crystal, system, method, remark, momentum-transport cross section for collisions at 100 eV [Å²], momentum-transport cross section for collisions at 300 eV [Å²], momentum-transport cross section for collisions at 1000 eV [Å²], momentum-transport cross section for collisions at 3000 eV [Å²]
free pair of neutral silicon and bismuth atoms, "lowest electronic state found, classical scattering by the repulsive part of the potential, by centre-of-mass energy", scalar-relativistic Hartree-Fock, not checked against measurements, 4.43, 2.68, 1.42, 0.708